Computed values

[r²SCAN] Ni at the Σ11 [11̄0] symmetric tilt grain boundary with (113) boundary plane in fcc Rh, substitutional at Rh site, 8.35 solute atoms/nm² (remark: the functionals differ on the solute's moment): moment on the Ni solute atom = 0.88 μ_B